{"formula": "Ga₂Pt₇Ba₃", "sg": "C2/m", "case": "(100) surface plane, 9.2-Å-thick slab", "xc": "r²SCAN", "surface energy [J/m²]": 1.03}
{"formula": "Ti₂CO", "sg": "I4₁/amd", "case": "(110) surface plane, 9.0-Å-thick slab", "xc": "vdW-DF2", "remark": "doubtful: it includes the strain energy of another functional's geometry", "surface energy [J/m²]": 2.42}
{"formula": "Al₂Ga₃P₅", "sg": "Imm2", "case": "(010) surface plane, 9.6-Å-thick slab", "xc": "HSE", "surface energy [J/m²]": 0.83}
{"formula": "Ga₃In₂N₃As₂", "sg": "Cm", "case": "(010) surface plane, 7.2-Å-thick slab", "xc": "vdW-DF2", "remark": "doubtful: it includes the strain energy of another functional's geometry", "surface energy [J/m²]": 0.47}
{"formula": "TaLaSi₃", "sg": "P6₃/mmc", "case": "(112̄0) surface plane, 12.4-Å-thick slab", "xc": "r2SCAN+SOC", "remark": "doubtful: it includes the strain energy of another functional's geometry", "surface energy [J/m²]": 1.69}
{"formula": "CdBaS₂", "sg": "Pnma", "case": "(001) surface plane, 6.9-Å-thick slab", "xc": "HSE", "remark": "doubtful: it includes the strain energy of another functional's geometry", "surface energy [J/m²]": 0.45}
{"formula": "Au₄ScCa", "sg": "P4/mmm", "case": "(110) surface plane, 10.1-Å-thick slab", "xc": "r2SCAN+rVV10+SOC", "remark": "doubtful: it includes the strain energy of another functional's geometry", "surface energy [J/m²]": 1.09}
{"formula": "LaPt2Ga", "sg": "P63/mmc", "case": "(11-20) surface, 10.9 Å film", "xc": "vdW-DF-C09", "remark": "doubtful: it includes the strain energy of another functional's geometry", "surface energy [J/m²]": 1.56}
{"formula": "SrIrGe3", "sg": "I4mm", "case": "(100) surface, 8.9 Å film", "xc": "r²SCAN", "surface energy [J/m²]": 0.93}
{"formula": "Sn₄CuAuNi₂", "sg": "P3̄m1", "case": "(101̄0) surface plane, 7.0-Å-thick slab", "xc": "HSE", "remark": "doubtful: it includes the strain energy of another functional's geometry", "surface energy [J/m²]": 1.02}
{"formula": "IrBaSbO₆", "sg": "P312", "case": "(112̄0) surface plane, 5.3-Å-thick slab", "xc": "MACE-MPA-0 (machine-learned potential)", "surface energy [J/m²]": 0.74}
{"formula": "perovskite IrSrO₃", "case": "(001) surface plane, 5.5-Å-thick slab", "xc": "LDA", "remark": "doubtful: it includes the strain energy of another functional's geometry", "surface energy [J/m²]": 1.50}
{"formula": "Mo₄W₅Ta", "sg": "P4/mmm", "case": "(110) surface plane, 6.7-Å-thick slab", "xc": "BEEF-vdW", "remark": "doubtful: it includes the strain energy of another functional's geometry", "surface energy [J/m²]": 3.28}
{"formula": "RaFAt", "sg": "P4/nmm", "case": "(101) surface plane, 8.3-Å-thick slab", "xc": "r2SCAN+rVV10+SOC", "remark": "doubtful: it includes the strain energy of another functional's geometry", "surface energy [J/m²]": 0.45}
{"formula": "ScCo4Sn2Ge4", "sg": "I-42m", "case": "(001) surface, 12.4 Å film", "xc": "r2SCAN+rVV10", "surface energy [J/m²]": 1.58}
{"formula": "TiWSiGe₃", "sg": "C2", "case": "(100) surface plane, 10.5-Å-thick slab", "xc": "r²SCAN", "surface energy [J/m²]": 1.47}
{"formula": "GaMgSrGe₂", "sg": "I4̄m2", "case": "(100) surface plane, 4.3-Å-thick slab", "xc": "rev-vdW-DF2", "remark": "doubtful: it includes the strain energy of another functional's geometry", "surface energy [J/m²]": 0.81}
{"formula": "Sn₂In₃Mg", "sg": "Cmmm", "case": "(010) surface plane, 21.4-Å-thick slab", "xc": "r2SCAN+SOC", "remark": "doubtful: it includes the strain energy of another functional's geometry", "surface energy [J/m²]": 0.29}
{"formula": "RhMnTiGe", "sg": "F4̄3m", "case": "(110) surface plane, 12.6-Å-thick slab", "xc": "BLYP", "remark": "doubtful: it includes the strain energy of another functional's geometry", "surface energy [J/m²]": 1.18}
{"formula": "Sc3Ga2N5", "sg": "Immm", "case": "(001) surface, 7.7 Å film", "xc": "rMS-RPBEl", "remark": "doubtful: it includes the strain energy of another functional's geometry", "surface energy [J/m²]": 2.52}
{"formula": "Ni₄Sc₅Mg", "sg": "P4/mmm", "case": "(101) surface plane, 12.4-Å-thick slab", "xc": "MACE-MPA-0 (machine-learned potential)", "surface energy [J/m²]": 1.47}
{"formula": "SrCaO2", "sg": "P4/mmm", "case": "(110) surface, 22.3 Å film", "xc": "r2SCAN+D3(BJ)-ATM", "surface energy [J/m²]": 0.75}
{"formula": "Y₃Si", "sg": "Pnma", "case": "(010) surface plane, 4.5-Å-thick slab", "xc": "r²SCAN", "surface energy [J/m²]": 1.20}
{"formula": "Pt8Pd", "sg": "I4/mmm", "case": "(110) surface, 17.6 Å film", "xc": "BEEF-vdW", "remark": "doubtful: it includes the strain energy of another functional's geometry", "surface energy [J/m²]": 1.82}
{"formula": "Fe₅Cr₂", "sg": "I4/mmm", "case": "(001) surface plane, 9.6-Å-thick slab", "xc": "PET-OMat-S (machine-learned potential)", "surface energy [J/m²]": 2.87}
{"formula": "TaNb3As2P2", "sg": "Cm", "case": "(010) surface, 5.1 Å film", "xc": "r²SCAN", "surface energy [J/m²]": 2.57}
{"formula": "Bi₂Ba₄S", "sg": "C2/m", "case": "(100) surface plane, 12.3-Å-thick slab", "xc": "WC", "remark": "doubtful: it includes the strain energy of another functional's geometry", "surface energy [J/m²]": 0.62}
{"formula": "WMo8", "sg": "I4/mmm", "case": "(100) surface, 9.4 Å film", "xc": "r2SCAN+SOC", "remark": "doubtful: it includes the strain energy of another functional's geometry", "surface energy [J/m²]": 3.46}
{"formula": "GaCuPt₄", "sg": "C2/m", "case": "(100) surface plane, 22.0-Å-thick slab", "xc": "PET-MAD-S 1.6 (machine-learned potential)", "surface energy [J/m²]": 1.66}
{"formula": "AgPd₂La₃", "sg": "R3̄c", "case": "(112̄0) surface plane, 11.5-Å-thick slab", "xc": "r2SCAN+D3(BJ)-ATM", "surface energy [J/m²]": 1.01}
{"formula": "Ga₂Co₃Mn", "sg": "Cmmm", "case": "(010) surface plane, 11.9-Å-thick slab", "xc": "r²SCAN", "remark": "doubtful", "surface energy [J/m²]": 1.39}
{"formula": "Zr₂MgN₃", "sg": "Pnma", "case": "(001) surface plane, 14.3-Å-thick slab", "xc": "mBEEF", "remark": "doubtful: it includes the strain energy of another functional's geometry", "surface energy [J/m²]": 2.34}